Mn2Pd2Sr2SiGe3 (C2, No. 5) by HSE06 (remark: doubtful) → highest zone-centre vibration of the computed cell 293.2 cm⁻¹, energy of mixing from SrPdMnGe2 and SrPdMnSi2 in the I-4m2 structure -0.975 meV/atom